Computed values

As measured, Bi2 O3 (α (bismite), P21/c) has a density of 9.371 g/cm³ (298 K, X-ray density). PBEsol predicts that Bi2 O3 (No. 43) has an a-axis length of 10.86 Å, a unit-cell parameter b of 16.96 Å, a cell parameter along the c axis of 3.554 Å, a ρ of 9.459 g/cm³, a nearest-neighbor distance averaged over all atoms of 2.217 Å and a shortest O nearest-neighbour distance of 2.212 Å.
PBEsol predicts that As2 Ga3 In1 N2 (No. 6) (+1.5% biaxial strain in the (001) plane) has an a-axis length of 6.161 Å, a unit-cell parameter b of 3.633 Å, a cell parameter along the c axis of 6.327 Å, a ρ of 5.885 g/cm³, a nearest-neighbor distance averaged over all atoms of 2.140 Å and a shortest Ga nearest-neighbour distance of 1.986 Å.